First-principles data

Calculations on Co(0001) + 9.5 H/nm² (adsorbed on the bare surface) (0.63 nm² slab cell) with r2SCAN+rVV10 (remark: from a provisional projection) yield a mean ICOHP of the intact Co–Co back bonds before modification, for surface Co bonded to 2 H of the added atoms of -1.26 eV and a back-bond strength as mean ICOHP after modification, intact Co–Co bonds of surface Co bonded to 2 added H of -1.11 eV.